{"compound": "MgScZr", "space_group": "I4mm", "method": "WC", "formation enthalpy [eV atom⁻¹]": -0.04}
{"compound": "FePdNi6", "space_group": "No. 123", "method": "DFT (PBEsol)", "minimum optical phonon frequency ω_min at the Γ point (imaginary modes negative) [1/cm]": 139.5}
{"compound": "Cu6S5Se", "space_group": "No. 21", "method": "r2SCAN meta-GGA", "V/N [A^3/atom]": 17.7}
{"compound": "Na2Li2TiS2O2", "space_group": "C2/m", "system": "at 12 GPa", "method": "vdW-DF-cx", "calculated bandgap [eV]": 0.00}
{"compound": "niobium disulfide", "space_group": "No. 136", "experimental value": "NbS2 (R3m): density 4.54 g/cm³", "method": "r2SCAN meta-GGA", "density [g/cm³]": 4.257, "average nearest-neighbor distance [Å]": 2.427, "a-axis length [Å]": 6.039, "c [Å]": 3.359, "⟨dNN⟩ (S site, 3-fold coordination) [Å]": 2.457}
{"compound": "Rh3IrAl4", "space_group": "No. 123", "method": "DFT (PBEsol)", "formation enthalpy [eV atom⁻¹]": -1.05}
{"compound": "MnIn12", "space_group": "No. 204", "system": "external pressure of 3 GPa", "method": "vdW-DF-cx", "N(E) within ~0.4 eV of EF [states/eV per atom]": 0.505, "degree of spin polarisation around EF [%]": -18.69, "maximum site-projected spin moment [μB]": 3.490}
{"compound": "LaAg3O4", "space_group": "Pm-3n", "method": "r2SCAN meta-GGA", "V/N [A^3/atom]": 14.3}
{"compound": "Au2Cu4Sn3", "space_group": "No. 12", "method": "PET-OMAD-S (machine-learned potential)", "formation enthalpy [eV atom⁻¹]": -0.04}
{"compound": "Ba2ScAgO4", "space_group": "No. 123", "method": "SevenNet-0 (machine-learned potential)", "V/N [A^3/atom]": 18.6}
{"compound": "LaEuNi2O6", "space_group": "P4/mmm", "method": "r2SCAN meta-GGA", "magnetization M [μB/atom]": 0.80}
{"compound": "Au5Li4", "space_group": "No. 139", "method": "DFT-LDA", "remark": "doubtful", "N(E) within ~0.2 eV of EF [states/eV per atom]": 0.342}
{"compound": "Zr2Ir2Al3Ga", "space_group": "No. 8", "system": "under biaxial strain of +3% in the (010) plane", "method": "PET-OMat-S (machine-learned potential)", "elastic strain energy [meV/atom]": 15.18, "mean biaxial stress (tension positive) [GPa]": 4.220}
{"compound": "Sn3Si5C6Ge2", "space_group": "No. 156", "method": "HSE06 hybrid DFT", "remark": "doubtful: it includes the strain energy of another functional's geometry", "formation enthalpy [eV atom⁻¹]": 0.39}
{"compound": "BaY2O2", "space_group": "No. 139", "method": "r2SCAN meta-GGA", "formation enthalpy [eV atom⁻¹]": -2.55}
{"compound": "Rb2SnH5F", "space_group": "No. 107", "system": "[100] axis strained uniaxially by +0.75%", "method": "HSE06 hybrid DFT", "calculated bandgap [eV]": 2.97}